According to PBE+D3(BJ), InBiSb2Te6 in #8 has a shortest bond length from Sb to its first coordination sphere of 2.941 Å and a maximum distance from Sb to its first-shell neighbors of 3.232 Å.
At the rev-vdW-DF2 level, CuSb4AlTe8 in C2/m shows a shortest bond length from Sb to its first coordination sphere of 2.919 Å and a maximum distance from Sb to its first-shell neighbors of 3.317 Å.
At the r2SCAN+D3(BJ) level, Bi3SbTe6 in #6 shows a shortest bond length from Sb to its first coordination sphere of 2.957 Å and a maximum distance from Sb to its first-shell neighbors of 3.246 Å.
At the r2SCAN+D3(BJ) level, Sb4S3Se3 in #11 shows a shortest bond length from Sb to its first coordination sphere of 2.464 Å and a maximum distance from Sb to its first-shell neighbors of 3.474 Å.